Computed values

WC gives hexagonal RuSiZr in P-62m (shear strain of +3.6% between the [1-100] and [0001] directions) a calculated energy band gap of 0.00 eV. In experiments on unstrained RuSiZr (Fe2P type, P-62m), the band gap is 0 eV (a metal, no gap).
PBEsol gives rhombohedral B5N2P2Sb in R3m (remark: doubtful) a D(E) averaged from about 0.2 eV below to about 0.2 eV above EF of 0.138 states/eV per atom.
r²SCAN gives tetragonal Be3Cd2O5 in I-4m2 a formation energy from the elements of -2.07 eV atom⁻¹.
PBEsol predicts that tetragonal CoGaRuZr in P4/nmm has a magnetic moment per atom of 0.04 Bohr magnetons per atom.
HSE06 predicts that tetragonal FeNb2Ni9 in P4/mmm has a calculated energy band gap of 0.00 eV.
r²SCAN gives tetragonal AgLi8 in I4/mmm a D(E) averaged from about 0.2 eV below to about 0.2 eV above EF of 0.429 states/eV per atom.
SevenNet-l3i5 (machine-learned potential) predicts that hexagonal Al3IrNb2 in P63/mmc has a formation energy from the elements of -0.64 eV atom⁻¹.
r2SCAN+D3(BJ) predicts that monoclinic C2H6N4S2 in P21/c (remark: doubtful) has a hole effective mass (harmonic mean over directions) of 2.592 mₑ.
r²SCAN gives CaMnAs in P4/nmm (at 4.5 GPa) (remark: doubtful) a bulk modulus K of 79 GPa.
PBEsol gives tetragonal BiTeU in P4/nmm (+2% (001) biaxial strain) a D(E) averaged from about 0.2 eV below to about 0.2 eV above EF of 2.602 states/eV per atom, a spin polarization P close to the Fermi level of 90.09 %, a maximum atom-resolved spin moment of 2.519 μB, an E(ε) − E(0) of 12.03 meV/atom and a mean in-plane stress (negative in compression) of 3.181 GPa.
HSE06 predicts that hexagonal NiPdSiSr in P-6m2 has a calculated energy band gap of 0.00 eV.
PBEsol gives trigonal F6MgSn in P312 a formation energy from the elements of -2.90 eV atom⁻¹.
vdW-DF2 predicts that triclinic C16H22Br6F2P2Sn in P-1 has an atomic volume of 14.2 Å³/atom.
r²SCAN gives tetragonal CaCu2GeTe4 in I-4 a D_calc of 5.060 g cm⁻³, a mean nearest-neighbor separation of 2.660 Å, a lattice constant a of 6.226 Å, a lattice parameter c of 12.70 Å and a mean bond length between the Ca site and its 4 nearest neighbours of 3.005 Å.
PBEsol predicts that tetragonal AsF5Fr2O in I4mm (uniaxial [110] strain of -2.4%, laterally clamped) (remark: doubtful) has a hole effective mass (harmonic mean over directions) of 2.290 mₑ.
r2SCAN+D3(BJ) gives K2Ti4O9 in C2/m (at 8 GPa) (remark: doubtful) an effective mass of electrons of 2.47 mₑ.